Compound; Space group; Case; Method; Remark; Result
orthorhombic distrontium germanide; Pnma; -; MS2; -; directionally averaged hole effective mass (harmonic mean) 0.298 m_0
Bi2WO6 (BWO); Aea2; -; r²SCAN; -; directionally averaged hole effective mass (harmonic mean) 4.274 m_0
Cu1 Rh1 Se4 Sn1; Imma; -; r²SCAN; -; directionally averaged hole effective mass (harmonic mean) 0.741 m_0
Cd2 Hg1 Te4 Zn1; Cm; +1.5% shear, axes [001] and [010]; GGA-PBEsol; doubtful: the gap is so narrow that the bands may be inverted; directionally averaged hole effective mass (harmonic mean) 0.078 m_0
hexagonal SrNiO3; P63/mmc; at 3 GPa; r²SCAN; doubtful; directionally averaged hole effective mass (harmonic mean) 3.642 m_0
scheelite gadolinium niobate; -; -; GGA-PBEsol; doubtful; directionally averaged hole effective mass (harmonic mean) 1.946 m_0
H1 S2 V1; R3m; uniaxially strained by +3% along [1-100], zero transverse strain; r²SCAN+D3(BJ); -; "directionally averaged hole effective mass (harmonic mean) 2.125 m_0; strain energy Es 7.910 meV per atom; uniaxial tensile stress (negative in compression) 6.217 GPa"
Na2Li2SrP2; R-3m; -; LDA; -; directionally averaged hole effective mass (harmonic mean) 0.414 m_0